1. NH2-terminated α-cristobalite SiO2(101) (4.9 NH2/nm²), band of the symmetric N-H stretch of weakly hydrogen-bonded NH2 bonded to Si (the lower in wavenumber of 2 such; 4 modes per cell), lateral cell size 1.6 nm²: r²SCAN+rVV10 (remark: one of several forms of this termination) mean bond length ⟨r⟩ of the stretching bonds 1.018 angstrom, bond-parallel Cartesian force constant k∥ between the two bonded atoms 40.1 eV/Å², dHB(H···N) 2.45 angstrom